Sn4SeS5 (C2/m); r2SCAN+rVV10; elastic constant (C46) -8.9 GPa